Crystal & Space group & Functional & Calculated minimum direct band gap [eV] & Calculated E_gap with SO coupling [eV] & Calculated minimum direct band gap with spin-orbit coupling [eV] \\
\hline
Fr2SnAt2Cl2 & I4/mmm, tetragonal & HSE06 & 2.05 & 1.70 & 1.70 \\